DFT results

Calculations on TaMnNi5Rh (Pmmm) (+1.6% uniaxial strain along [010], other dimensions held) with GGA-PBEsol yield a density of states within about 0.2 eV of the Fermi energy of 0.774 states/eV per atom, a spin polarization P close to the Fermi level of 6.54 %, a maximum local spin moment of 3.342 Bohr magnetons, an E(ε) − E(0) of 3.467 meV atom⁻¹ and a uniaxial stress (tension positive) of 5.807 GPa.
Calculations on Rh3W (P6_3/mmc, no. 194) with r²SCAN yield a density of states within about 0.2 eV of the Fermi energy of 0.716 states/eV per atom.
With r²SCAN, we obtain for ordered Sn2.5Si1.5Pb (Imm2, no. 44) (under biaxial strain of +1% in the (001) plane) a density of states within about 0.2 eV of the Fermi energy of 0.156 states/eV per atom.
With GGA-PBEsol, we obtain for HfZr4SiN2 (P-6m2, no. 187) (under biaxial strain of -1.2% in the (0001) plane) a density of states within about 0.2 eV of the Fermi energy of 0.562 states/eV per atom, an E(ε) − E(0) of 4.414 meV atom⁻¹ and an average of the two in-plane principal stresses (tension taken as positive) of -3.662 GPa.
With HSE, we obtain for Mo5AlTi (Fmm2, no. 42) a density of states within about 0.2 eV of the Fermi energy of 0.529 states/eV per atom.
With MS0, we obtain for Rh3Cr2 (I4/mmm, no. 139) a density of states within about 0.2 eV of the Fermi energy of 0.829 states/eV per atom.
With v2-sregTM, we obtain for IrCuHgGa (I-4m2) a density of states within about 0.2 eV of the Fermi energy of 0.371 states/eV per atom and a mean magnitude of the group velocity on the Fermi surface of 6.446 10⁵ m/s.
With DFT-LDA, we obtain for CdIr2Sc (Fm-3m, no. 225) a density of states within about 0.2 eV of the Fermi energy of 0.523 states/eV per atom, a mean magnitude of the group velocity on the Fermi surface of 6.022 10⁵ m/s, a shear modulus (VRH average) of 73.14 GPa, an aggregate Young's modulus Y (VRH) of 196.6 GPa, an elastic tensor component C11 of 257.7 GPa and an elastic tensor component C12 of 186.1 GPa.
With LAK, we obtain for CoRuTiHf (P4mm, no. 99) a density of states within about 0.2 eV of the Fermi energy of 0.698 states/eV per atom and a mean magnitude of the group velocity on the Fermi surface of 3.157 10⁵ m/s.
With MS-PBEl, we obtain for Y4As3Bi (Cmmm) a density of states within about 0.2 eV of the Fermi energy of 0.108 states/eV per atom.
With DFT-LDA, we obtain for Zn2LaGeC (Cmcm, no. 63) (under biaxial strain of +1.6% in the (001) plane) a density of states within about 0.2 eV of the Fermi energy of 0.416 states/eV per atom.
Calculations on Pd6Se (R-3m) with GGA-PBEsol yield a density of states within about 0.2 eV of the Fermi energy of 0.776 states/eV per atom.